We ran SevenNet-l3i5 (machine-learned potential) on a free-standing 2D crystal of cadmium iodide and found that its ΔH$_f$ is -0.7 eV per atom.